First-principles data

Q: What does r2SCAN meta-GGA give for the (100) surface of In3Al2PAs4 (space group Imm2) (6.2 Å film)?
A: The conduction band minimum below the vacuum level is 4.7 eV.

Task: estimate the optPBE-vdW result for a (11-20) film of ScCuO2 (about 10 Å thick).
Answer: conduction band minimum below the vacuum level 2.3 eV

Task: estimate the r2SCAN meta-GGA result for Sc₄IrCuAuIn (space group P2/m).
Answer: formation energy from the elements -0.7 eV atom⁻¹

Task: estimate the r2SCAN+rVV10 result for a (100)-oriented surface of LiFeO₃ (space group Pnna) (9.5-Å-thick slab) (remark: not the ground state).
Answer: largest atomic spin magnetic moment 2.245 μB